Calculated properties

transition-state theory on optB88-vdW//r²SCAN+rVV10 gives SiH3Cl adsorbed on amorphous Al2O3 with 7.2 OH per nm² (1.11 nm² cell, gas at 10 Pa) (remark: not checked against measurements; includes a surface proton's move; one patch of a glass that a learned potential made; the slab has a lower form) a log10(θ) at adsorption-desorption equilibrium for the intact molecule, 250 °C, reactions ignored of -4.1. transition-state theory on rev-vdW-DF2//r²SCAN+rVV10 predicts that Mo(C6H6)2 adsorbed on amorphous SiO2 film surface with an areal OH density of 4.1/nm² (1.45 nm² supercell, gas pressure 10 Pa) (remark: not checked against measurements; a structure isn't fully relaxed; one patch of a glass that a learned potential made; the slab has a lower form) has a log10(θ) at adsorption-desorption equilibrium for the intact molecule, 250 °C, reactions ignored of -4.8. transition-state theory on optB88-vdW//r²SCAN+rVV10 predicts that tris(acetylacetonato)ruthenium adsorbed on a full inhibitor layer of acetic acid (bound by AcOH + NH2* → C2H3O2* + NH3; 4.3 per nm²) on NH2/NH-terminated amorphous Si3N4 (4.3 NH2/nm², 4.3 NH/nm²) (1.16 nm² supercell, gas pressure 10 Pa) (remark: not checked against measurements; crowded by its periodic images; one patch of a glass that a learned potential made; the slab has a lower form; with estimated vibrations) has a log10(θ) at adsorption-desorption equilibrium for the intact molecule, 250 °C, reactions ignored of -3.8. transition-state theory on r²SCAN+rVV10 gives (cyclopentadienyl)tris(dimethylamido)hafnium adsorbed on a full inhibitor layer of methanesulfonic acid (bound by MeSO3H → CH3SO3* + ½ H2; 5.7 per nm²) on clean Ru(0001) (1.57 nm² supercell, gas pressure 10 Pa) (remark: not checked against measurements; with estimated vibrations) a log10(θ) at adsorption-desorption equilibrium for the intact molecule, 250 °C, reactions ignored of -8.7. transition-state theory on rev-vdW-DF2//r²SCAN+rVV10 gives tetrakis(dimethylamido)hafnium adsorbed on a full inhibitor layer of benzenethiol (bound by PhSH + OH* → C6H5S* + H2O; 4.2 per nm²), less one molecule per cell, on amorphous HfO2 film surface with an areal OH density of 6.7/nm² (1.19 nm² supercell, gas pressure 10 Pa) (remark: not checked against measurements; one patch of a glass that a learned potential made; with estimated vibrations) a log10(θ) at adsorption-desorption equilibrium for the intact molecule, 250 °C, reactions ignored of -9.0. transition-state theory on rev-vdW-DF2//r²SCAN+rVV10 predicts that tetrakis(dimethylamido)zirconium adsorbed on a full inhibitor layer of aniline (bound by aniline → C6H6N* + ½ H2; 2.0 per nm²) on clean W(110) (1.48 nm² supercell, gas pressure 10 Pa) (remark: not checked against measurements; its electronic state is in doubt; with estimated vibrations) has a log10(θ) at adsorption-desorption equilibrium for the intact molecule, 250 °C, reactions ignored of -7.7.